DFT results

Task: estimate the r²SCAN result for the (10-12) surface of ZrAgZn (P63/mmc).
Answer: surface energy 1.4 J/m²

Q: What does r²SCAN give for the (10-11) surface of Sr4Ga6O12(O2) (R3) (remark: may be polar)?
A: The surface energy is 1.1 J/m².